m-ZrO2, Te substitutional on O, charge -1, spin 1/2, on the O site with 3 Zr at a mean 2.09 Å, about C1 symmetry, nucleus: Zr with 7 O at 2.04 to 2.30 Å, 3.07 Å from the atom with the most spin | HSE06 hybrid DFT (remark: not checked against measurements) | ⁹¹Zr nuclear quadrupole coupling constant (NQCC): 4.49 MHz | ηQ: 0.54
HfZrO4 (Pc), C on O's site next to Sr on Hf's site, polar orthorhombic phase, Hf and Zr in alternate (001) planes, charge +1, spin 1/2, on the O site with 2 Hf and 2 Zr at a mean 2.19 Å, about C1 symmetry, nucleus: Zr with 6 O at 2.03 to 2.31 Å and 1 C at 2.28 Å, 2.28 Å from the atom with the most spin | HSE06 hybrid DFT (remark: this charge is never the stable one) | ⁹¹Zr nuclear quadrupole coupling constant (NQCC): 64.0 MHz | ηQ: 0.68 | local spin population from Voronoi analysis: 0.094 electrons | integrated s spin density inside the atomic PAW sphere: 0.011 electrons | p-projected spin magnetization within the atom's PAW sphere: 0.006 electrons | Nd↑ − Nd↓ in the atom's PAW sphere: 0.063 electrons